GaAs, nearest-neighbor Zn_Ga–Se_As pair, charge 0
functional: r²SCAN
remark: such values missed their lab check; one k-point can split like atoms by about 0.3 eV
initial-state As 3d binding-energy shift from the perfect crystal (mean over 3 atoms 3.1 Å from the defect's centre): -0.30 eV
initial-state As 3d binding-energy shift from the perfect crystal (mean over 3 atoms 5.1 Å from the defect's centre): 0.09 eV